Simulation summary

| Compound | Symmetry | System | Method | Remark | Result |
|---|---|---|---|---|---|
| Cs2YbBr3Cl | #71 | - | DFT-HSE06 | - | average electron effective mass 0.37 m_e |
| B2 LaIn | - | - | DFT-PBEsol | - | theoretical bandgap energy 0.00 eV |
| Au3Ag2In | #187 | (11-20) face, thickness t = 5.9 Å | SevenNet-l3i5 (machine-learned potential) | doubtful: the cells may differ in a second way, such as a distortion that only some of them made, so their differences needn't come from the stated change | surface energy per unit area 0.61 J m⁻² |
| CuI2O6 | P21 | F substituting for O (site 3 of 6), 1 in 24 | r²SCAN+rVV10 | - | theoretical largest eigenvalue gap in the neighborhood of the Fermi level 0.987 eV; theoretical gap between the highest occupied and lowest unoccupied levels 0.000 eV |
| CaMgSbI | - | Ag substituting for Ca in a sheet, 1 in 8 | DFT (LDA) | doubtful | work function 6.11 eV |
| RbMg4Sb3 | #166 | neutral native Rb interstitial (Rb(i)), supercell of 32 atoms | N12 | - | theoretical largest eigenvalue gap in the neighborhood of the Fermi level 0.372 eV; theoretical gap between the highest occupied and lowest unoccupied levels 0.000 eV |
| MgPbSnSe3 | P3m1 | (11-20) surface, 10.3 Å film | DFT-r2SCAN | - | E_vac − E_CBM 3.71 eV |
| IrRh2Zn | #119 | (100) face, thickness t = 7.6 Å | r²SCAN+SOC | - | theoretical bandgap energy 0.00 eV |
| germania | #9 | (010) face, thickness t = 8.9 Å | DFT-r2SCAN | doubtful: the cells may differ in a second way, such as a distortion that only some of them made, so their differences needn't come from the stated change | surface energy per unit area 0.79 J m⁻² |
| V4Cr5 | I4/mmm | (110) surface, 12.2 Å film | HISS | - | near-Fermi-level density of states (DOS, window half-width ≈ 0.2 eV) 0.589 states/eV per atom |
| La5Ni5Cu2 | C2/m | Y substituting for La (11-fold site), 1 in 15 | r²SCAN+SOC | - | near-Fermi-level density of states (DOS, window half-width ≈ 0.4 eV) 0.664 states/eV per atom |
| ordered Mg0.25Cd0.5Zn0.25O | #1 | neutral vacant Mg site (Va(Mg)), supercell of 32 atoms | vdW-DF2 | - | total spin magnetic moment of the cell 1.997 μ_B; max. atomic spin moment ms 0.336 μ_B |
| Zn6InGa8 | R-3 | (0001) surface, 9.4 Å film | PBEsol+D3 | - | near-Fermi-level density of states (DOS, window half-width ≈ 0.2 eV) 0.394 states/eV per atom |
| Sc4Cu2ZnAl | #166 | (11-20) face, thickness t = 4.6 Å | PET-MAD-S 1.6 (machine-learned potential) | - | surface energy per unit area 1.40 J m⁻² |
| CaMg2CdTe3Se | #71 | - | rMS-RPBEl | doubtful | hole eff. mass (directional harmonic avg.) 0.961 m_e |
| TaMo7 | #166 | (10-10) face, thickness t = 5.1 Å | DFT-r2SCAN | - | mean nearest-neighbor separation 2.497 Å; vertical distance between the film's topmost and bottommost nuclei 3.675 Å; shortest nearest-neighbor distance 2.441 Å |
| Ba2HFBr2 | #115 | - | DFT-HSE06 | - | theoretical largest eigenvalue gap in the neighborhood of the Fermi level 4.920 eV; theoretical gap between the highest occupied and lowest unoccupied levels 4.920 eV |
| TiPt8 | #139 | - | r²SCAN+SOC | doubtful: it includes the strain energy of another functional's geometry | formation enthalpy -0.46 eV atom⁻¹ |
| orthorhombic silver aluminum oxide | - | Se dopant on an Ag site (Se(Ag)), 1 out of 8 | DFT-r2SCAN | - | energy of substitution 2.11 eV |
| Ba2Cu2BiS5 | #12 | - | PET-MAD-S 1.6 (machine-learned potential) | without LO-TO splitting | highest phonon wavenumber at q = 0 (without LO–TO splitting) 333 cm-1 |
| Ti2ZrS3Se3 | #146 | - | DFT (LDA) | - | cell volume per atom 19.9 Å³ per atom |
| GeSi3C3Sn | #38 | B dopant on a C site (B(C)) (4-fold site), 1 out of 12 | DFT (LDA) | doubtful: it includes the strain energy of another functional's geometry | energy of substitution -0.34 eV |
| NiAgCu2 | #139 | - | PET-OMat-S (machine-learned potential) | - | frequency of the lowest Γ-point optical mode (negative values denote imaginary frequencies) 137.6 cm-1 |
| ordered PtSe1.4Te0.6 | #8 | - | r²SCAN+D3(BJ) | - | formation enthalpy -0.42 eV atom⁻¹ |
| ScNiAlO4 | Imma | neutral Al vacancy, 28-atom cell, from the pure elements | DFT-HSE06 | not the ground state; doubtful: it includes the strain energy of another functional's geometry | formation enthalpy 11.82 eV |
| ordered Hf0.5Zr0.25Ti0.25Te2 | #12 | two-dimensional structure, 2-layer slab | rVV10 | - | theoretical bandgap energy 0.00 eV |
| NiVO4 | #12 | - | DFT-r2SCAN | - | net magnetic moment μ 0.17 μB/atom |
| ScTiCu4In2 | #123 | neutral vacant Sc site (Va(Sc)), 32-atom supercell, referenced to the pure elements | DFT-r2SCAN | - | formation enthalpy 2.55 eV |
| MoNi14Ga | #123 | Co dopant on a Ni site (Co(Ni)) (site 1 of 5), 1 out of 28 | DFT-PBEsol | - | near-Fermi-level density of states (DOS, window half-width ≈ 0.4 eV) 1.311 states/eV per atom; electron spin polarization in an energy window around EF -35.92 %; total spin magnetic moment of the cell 10.11 μ_B; max. atomic spin moment ms 1.959 μ_B |
| Ga5N2PAs2 | #160 | (11-20) face, thickness t = 7.3 Å | HSEsol | - | theoretical minimum direct band gap 1.634 eV |
| calcium metagermanate perovskite | #62 | Er dopant on a Ca site (Er(Ca)), 1 out of 8 | PBEsol+SOC | doubtful | total spin magnetic moment of the cell 2.563 μ_B; max. atomic spin moment ms 2.475 μ_B; largest single-atom μ_orb (magnitude) 3.119 μ_B |
| BaCaZn | #123 | (110) face, thickness t = 5.5 Å | DFT (LDA) | - | work function 1.40 eV |